DFT results

Crystal	Space group	Method	Bulk modulus B_0 [GPa]
Sr2CaO2ClBr	I4mm	MACE-MPA-0 (machine-learned potential)	50